monoclinic C₁₄H₂₄N₂NiO₁₅P₄ (#15) | LDA+U | maximum local spin moment 1.722 μB